r2SCAN+rVV10 run on wurtzite AlN with Mg on 4.17% of the cation sites and O on 4.17% of the anion sites, stress-free, one quasi-random Al46Mg2N46O2 cell finished: average Bader charge of Al = 2.50 e, average Bader charge of Mg = 1.70 e, average Bader charge of N = -2.50 e, average Bader charge of O = -1.78 e
r2SCAN+rVV10 run on a-Si3N4 with 4.3 F/nm² and 4.3 NH/nm², reaction HfCp(NMe2)3 → Hf(C5H5)(NMe2)2* + NMe2* (opening one of the surface's Si-N bonds; HfCp(NMe2)3 = (cyclopentadienyl)tris(dimethylamido)hafnium), surface cell area 1.16 nm² (remark: this method missed its lab check on barriers; a higher saddle may lie on the way; crowded by its periodic images; its edge-sharing tetrahedra may be unusually reactive; one patch of a glass that a learned potential made; the saddle covers only part of the step; the slab has a lower form) finished: saddle-point energy relative to the isolated reactants = -0.77 eV
DFT-r2SCAN run on Σ43 (556)[1-10] symmetric tilt grain boundary in bcc Mo finished: radius of the largest sphere that contains no nucleus = 2.13 Å
transition-state theory on r2SCAN+rVV10 run on a-BN with sp² hybridization, one Ar atom (remark: not checked against measurements; the glass is a bond-switching model; uncertain by an order of magnitude or more; a real film may be far more permeable; in some cells counted from a lower form of the glass, or one of the path's saddles is unconfirmed, so the barrier may be too low) finished: decadic logarithm of the gas permeability coefficient in mol/(m s Pa), low-concentration limit, 25 °C, median of 5 model cells = -72.2, decadic logarithm of the gas permeability coefficient in mol/(m s Pa), low-concentration limit, 200 °C, median of 5 model cells = -50.7, decadic logarithm of the gas permeability coefficient in mol/(m s Pa), low-concentration limit, 400 °C, median of 5 model cells = -39.8
PBE0-D3(BJ)/SMD//B3LYP-D4 with no outer waters run on the aqueous equilibrium [Co(H2O)6]²⁺ + C6H4NO2⁻ ⇌ [Co(C6H4NO2)(H2O)4]⁺ + 2 H2O, ligand, in any protonation state: picolinate (remark: the same calculation in ωB97M-V/SMD missed its lab check; the method's mean absolute error on like measurements is 8.8 log units) finished: log₁₀ K_bind (25 °C) = 13.8
r2SCAN-D4/SMD//B3LYP-D4 with no outer waters run on formation of [GeF5(H2O)]⁻ from [GeF4(H2O)2] and F⁻ in water with release of H2O (remark: the same calculation in ωB97M-V/SMD missed its lab check; the method's mean absolute error on like measurements is 8.8 log units) finished: log₁₀ K_bind (25 °C) = 21.9
DFT (LDA) run on anatase TiO2 with 1 Sr for Ti and 2 F for O in 16 formula units, lowest arrangement found, stress-free, space group P-4m2, the ideal anatase cell's axes a ≤ b (remark: not checked against measurements) finished: lattice constant a = 3.745 Å, lattice constant b = 3.745 Å, c-axis lattice constant = 9.936 Å, V/Z = 34.84 Å³
ωB97M-V//r2SCAN+rVV10 run on H-passivated Ge(111), reaction BCl3(g) + H* → BCl2* + HCl(g) (exchange with a surface group; the two bonds swap partners) at a surface Ge atom, 1.25 nm² supercell (remark: not checked against measurements) finished: Ea (relative to the adsorbed state) = 1.49 eV, energy of the transition state above the separated reactants = 1.37 eV, reverse barrier height with respect to the products in their adsorbed state = 1.04 eV, energetic span of the reaction path, desorption included (largest rise from any state to a later one) = 1.49 eV
DFT-r2SCAN run on a-InGaZnO4 (low density, 5.53 g/cc), O atom (bonded to 1 Ga and 2 Zn; 2.84 Å from the defect) at interstitial H (charge -1; as H on metal; nearest metals Ga at 1.6 Å, Zn at 1.7 Å, Ga at 3.1 Å, Ga at 3.1 Å and Ga at 3.1 Å) (remark: not checked against measurements; a learned potential made the glass; usually not the lowest form at this charge; without the cell's charged background, about 0.2 eV higher per unit of positive charge; with the core hole its sign may differ) finished: initial-state O 1s core-level binding energy shift relative to the O average in the defect-free film = -0.45 eV, ΔEB(O 1s, initial state) with respect to the same site in the defect-free cell = -0.33 eV
scalar-relativistic r2SCAN run on isolated Mn⁰–Sr⁰ atom pair, different orbitals for different spins, lowest state found (remark: spin-contaminated, so the true ground state's may differ) finished: net unpaired electron count at an internuclear distance of 3 Å = 5
DFT-r2SCAN run on SiC (P63mc), 4H phase, stretched in the [2-1-10] direction, transverse and shear stresses relaxed finished: volume change at 30% tensile strain = 17.0 %, volume change at 32.5% tensile strain = 17.6 %, volume change at 35% tensile strain = 18.1 %, volume change at 37.5% tensile strain = 18.5 %
PBEsol Born charges run on H-terminated Si(100)-(2×1) (one H per dimer atom), cell's unreacted Si-H bonds (6, held in place) around the step Si-H* + HfCp(NMe2)3 → Si-Hf(C5H5)(NMe2)2* + HNMe2, 1.2 nm² surface cell (remark: not checked against measurements; the product may have lower forms; rough, from few k-points) finished: total infrared stretching intensity after the reaction step, polarised perpendicular to the surface = 58 km/mol
scalar-relativistic r2SCAN run on isolated Ru⁰–Os⁰ atom pair, lowest state found, φ defined by V(r) = (Z_1Z_2e²/4πε_0r)φ(r) (remark: not checked against measurements) finished: interatomic screening function at 0.9 Å separation = 0.00731, interatomic screening function at 1 Å separation = 0.00482
r2SCAN+rVV10 run on charge-compensated Pb-doped tetragonal ZrO2 (P42/nmc) with Pb on 3.12% of cation sites and vacancies on 1.56% of O sites, 0 GPa, Zr31PbO63 quasirandom supercell, single configuration finished: effective coordination number of lead = 5.5, average bond distance of Pb to its bonded neighbors = 2.382 Å, effective coordination number of zirconium = 6.5, average bond distance of Zr to its bonded neighbors = 2.150 Å, effective coordination number of oxygen = 3.3, average bond distance of O to its bonded neighbors = 2.152 Å
DFT-r2SCAN run on amorphous mixed oxide of indium, gallium and zinc in the atomic proportions 3:1:2, O atom (bonded to 3 In and 1 Ga; 3.35 Å from the defect) at an O vacancy (charge +2; the missing O was bonded to 3 In and 1 Zn; nearest metals In at 2.4 Å, In at 2.4 Å, In at 2.4 Å, Zn at 2.9 Å and In at 3.2 Å) (remark: such values missed their lab check; a learned potential made the glass) finished: ¹⁷O quadrupole coupling C_Q (eQV_zz/h) = -1.59 MHz, electric field gradient asymmetry parameter = 0.64
PBEsol on r2SCAN geometries run on Nb (Im-3m), substitutional Te solute on the Nb site at a coherent (112) twin boundary, with an in-plane translation away from the ideal structure (remark: not checked against measurements; the reference site may not be converged) finished: segregation energy at the site closest to the fault plane (negative = bound) = -0.094 eV
r2SCAN on r2SCAN+rVV10 geometries run on a free-standing (110) film of 8 cation layers cut from polar orthorhombic (Pca21) ZrO2, polar axis c, with 3 HCl taken up on each face per 37 Å² cell (remark: not checked against measurements; sensitive to the arrangement of H) finished: abs. face-to-face vacuum-level offset = 0.01 eV
RPBE//rev-vdW-DF2 run on an adlayer of atomic O on Ru(10-11), 0.93 nm² cell (remark: the surface itself rearranges; a forced packing, past saturation) finished: average formation energy per adsorbate with respect to O2 gas, 16.2 adsorbates/nm² = -1.48 eV
B3LYP-D4/C-PCM run on the third intermediate in the aqueous cleavage of the Si-N bond of Si(NH2)3-NHSiH3 (a cluster model of silicon nitride) by two HF, 3 further explicit waters, etchant at 1 mol/L, its parts already together, associative path; at this point: adduct finished: Si(central)–N(leaving) bond length = 1.788 Å
CCSD(T)//ωB97X-D3(BJ) run on gas-phase dissociative ionization e⁻ + AuMe(CO) → AuMe + CO⁺ + 2 e⁻ (remark: not checked against measurements) finished: 0 K thermochemical limit for the reaction = 15.36 eV
r2SCAN+rVV10 run on epitaxial Ru strained to the in-plane lattice of Ag(111), 2-ML overlayer finished: WF = 4.65 eV, nearest-neighbor distance from the first layer to substrate Ag = 2.86 Å, QTAIM (Bader) charge per atom of the first layer = 0.06 e, surface-layer spin moment per atom, magnitude, from Hirshfeld analysis = 0.00 μB, εd − EF (top layer) = -1.59 eV
r2SCAN+rVV10 run on a-SiCN:H with 39 at.% H (modeled as Si36N22C28H54), reaction Si-C + CH3OH → Si-OCH3 + H-C of one molecule with one Si-C bond, product formed by breaking one 1.96 Å Si-C bond singled out for a low TS, attacked Si center bearing 1 N and 3 C, outgoing C attached to 1 H and 3 Si with its other bonds 102°, 111° and 121° from the one that breaks (remark: the glass is a bond-switching model) finished: Si–C distance (attacked atom to leaving atom) = 3.60 Å, Si···O separation of the attacked centre and the guest molecule's O = 1.64 Å, d(O_molecule–H_transferred) = 1.90 Å, interatomic distance between the departing C and the migrating H = 1.09 Å
HSE06 on r2SCAN+rVV10 geometries run on charge-compensated Y-doped tetragonal ZrO2 (P42/nmc) with Y on 6.25% of cation sites and vacancies on 1.56% of O sites, film constrained in plane to the (001) net of the polar phase, biaxially strained by -2%, own lowest-energy orientation, alloy modeled by one Zr30Y2O63 SQS (remark: the same calculation in r2SCAN+rVV10 missed its lab check) finished: energy above the polar Pca2_1 film = -7.3 meV per formula unit
DFT-r2SCAN run on extra Mg atom in fluorosilicate glass (SiOF) with 7% F, net charge +2, mean of the cells (remark: the glass is a bond-switching model) finished: Bader charge of Mg at the transition state of migration = 1.80 e, M_tot at the migration TS = 0 μB, closest-atom distance from Mg in the transition-state configuration for migration = 1.98 Å, strain energy of the glass at the transition state of migration = 2.43 eV
LAK ΔSCF on r2SCAN geometries run on amorphous In-Ga-Zn oxide (In:Ga:Zn = 2:1:3), Zn atom (neighbours O at 1.87, 2.06 and 2.09 Å; H at 1.61 Å; nearest metal Zn at 2.70 Å; 1.61 Å from the defect) at interstitial H (charge -1; as H on metal; nearest metals Zn at 1.6 Å, Zn at 1.9 Å, Zn at 2.1 Å, Zn at 2.3 Å and Zn at 3.0 Å) (remark: not checked against measurements; a learned potential made the glass; usually not the lowest form at this charge; without the cell's charged background, about 0.2 eV higher per unit of positive charge) finished: zinc 2p core-level binding energy minus its mean value in the film without defects = -0.10 eV
harmonic transition-state theory on rev-vdW-DF2 run on the reaction Al(acac)* → Al* + acac* on Al/Rh-terminated RhAl(110), acac: acetylacetonate (remark: this method missed its lab check on barriers; the saddle has no imaginary mode on a rigid slab; the barrier may be too low, as DFT didn't follow the whole path; DFT didn't follow the whole path) finished: log10(k1/s⁻¹), forward step, T = 200 °C = -11.6, log10(k1/s⁻¹), forward step, T = 300 °C = -7.6, log10(k1/s⁻¹), forward step, T = 400 °C = -4.8, log10 of the backward rate constant in site⁻¹ s⁻¹ at 300 °C and unit coverages = 6.3
r2SCAN+rVV10 run on unsupported 4-cation-layer (111) slab cleaved from ferroelectric o-Hf0.5Zr0.5O2 (Pca21), polar c axis, layer-by-layer Hf/Zr ordering, coverage of 4 H2O on each face with 1 H⁺ relocated from the positive to the negative face, both per 45 Å² (remark: not checked against measurements) finished: cation layer 1–2 spacing (numbering from the +P face) = 2.934 Å, cation layer 2–3 spacing (numbering from the +P face) = 2.939 Å, cation layer 3–4 spacing (numbering from the +P face) = 2.939 Å
DFT-PBEsol run on tetragonal (P42/nmc) HfO2 with Ta on 3.12% of the cation sites and N on 1.56% of the anion sites, stress-free, one quasi-random Hf31TaO63N cell (remark: the same calculation in r2SCAN+rVV10 missed its lab check; the tetragonal cell is distorted, and is tetragonal only on average) finished: energy above the polar orthorhombic phase (Pca2_1) = 70.5 meV per formula unit
B3LYP-D4/C-PCM with no outer waters run on [As(OH)2(H2O)]⁺(aq), singlet, trigonal-pyramidal structure finished: r(O–H) for the most positive H = 0.977 Å, zero-point energy (ZPE) = 137.6 kJ/mol, arsenic coordination number (CN) = 3
DFT-r2SCAN run on C (Fd-3m), [210] tensile deformation with full transverse and shear relaxation (remark: not checked against measurements; in r2SCAN an instability sets in before the peak) finished: ε_eng at peak tensile stress = 25 %
r2SCAN+rVV10 run on planar-constrained hexagonal h-GaN with 8.33% of the cations replaced by Sc, on a wurtzite-phase (0001) template at -2% epitaxial strain, single quasirandom Ga44Sc4N48 supercell finished: effective coordination number of gallium = 3.1, average bond distance of Ga to its bonded neighbors = 1.826 Å, effective coordination number of scandium = 4.2, average bond distance of Sc to its bonded neighbors = 2.050 Å, effective coordination number of nitrogen = 3.1, average bond distance of N to its bonded neighbors = 1.836 Å
r2SCAN-D4//ωB97X-D3(BJ) run on the gas-phase dissociative ionization e⁻ + Co(OAc)2 → Co(OAc) + OAc⁺ (rearranged) + 2 e⁻ (remark: not checked against measurements) finished: 0 K thermochemical limit for the reaction = 12.61 eV